According to r²SCAN+rVV10, the band of the bend of OH bonded to Si (one mode per cell) at the reacting site before the step O-H* + (O)2MoCl3* → (O)3MoCl2* + HCl (earlier: MoCl5 binds at O-H and loses Cl as HCl, then the grafted group loses Cl as HCl to another O-H) on a-SiO2 terminated by OH at an areal density of 4.1 nm⁻² (1.5 nm² surface cell) (remark: one small patch, and a learned potential made the glass; noisy force constants) has a relative contribution of the named vibration to the band of 79 %.